* chalcopyrite CuGaTe2 [I-42d]: hybrid DFT (HSE06) E_f -0.43 eV/atom; vs observed: formation enthalpy -0.4358 eV/atom
* K2GeWO6 [#225]: DFT (r2SCAN) E_f -2.10 eV/atom
* CuZn3Te4 [#186]: DFT (PBE) E_f -0.33 eV/atom
* VCl3 [#148]: r2SCAN+rVV10 E_f -1.70 eV/atom; vs observed: formation enthalpy -1.49 eV/atom (298 K)
* PbHfSnO6 [P42nm]: HSE06+D3 E_f -2.06 eV/atom
* Sm3Co2Ge4 [#12]: DFT (r2SCAN) E_f -0.72 eV/atom
* KPbOF [#129]: HSE06+D3 E_f -1.88 eV/atom
* LiGa3O5 [#12]: DFT (r2SCAN) E_f -2.02 eV/atom
* Tl3SbO3 [Pc]: r2SCAN+rVV10 E_f -1.01 eV/atom
* Na3ScBr6 [#163]: hybrid DFT (HSE06) E_f -1.81 eV/atom
* NiAs [I4/mmm]: DFT (r2SCAN) E_f -0.12 eV/atom; vs observed: NiAs (hexagonal, P63/mmc): formation enthalpy -72 kJ/mol (298 K)
* KNb3O3 [#221]: DFT (r2SCAN) E_f -1.28 eV/atom